Calculated properties

compound & symmetry & theory & effective mass of electrons [mₑ] \\
\hline
Rb2PoBr6 & I4/m & r2SCAN+rVV10 & 0.56 \\
LaAgTe2 & P-421m & r2SCAN+rVV10 & 0.38 \\
C2H6AlCl3Se & Pbcm & r2SCAN+rVV10 & 1.30 \\
W3MoSe6S2 & P3m1 & r2SCAN+rVV10 & 0.43 \\
O3-LiCrO2 & - & r2SCAN+U & 4.00 \\
Na4NpS5 & I4/m & r2SCAN meta-GGA & 3.40 \\
TcH2Br6 & C2/c & r2SCAN+rVV10 & 23.00 \\
FrCuBr3 & I4/mmm & r2SCAN+rVV10 & 0.31 \\